{"compound": "HfZrO4", "space_group": "Pc", "system": "N on O's site next to Sr on Hf's site, polar orthorhombic phase, Hf and Zr in alternate (001) planes, charge -1, on the O site with 2 Hf at 2.12 to 2.24 Å and 2 Zr at 2.15 to 2.26 Å, atom: Sr with 7 O at 2.30 to 2.87 Å and 1 N at 2.53 Å, part of the defect", "method": "r2SCAN meta-GGA", "net Bader charge on Sr in the ground state [e]": 1.59}
{"compound": "interstitial Sr in organosilicate glass (SiCOH), CH3/Si = 1/3", "system": "charge: +2, configurational average over supercells", "method": "r2SCAN meta-GGA", "remark": "the glass is a bond-switching model", "Q_Bader(Sr) at the saddle point of the migration path [e]": 1.68, "net spin moment at the migration saddle point [μB]": 0.0, "dNN(Sr) at the migration transition state [Å]": 2.42, "elastic strain energy of the glass network at the migration transition state [eV]": 1.76}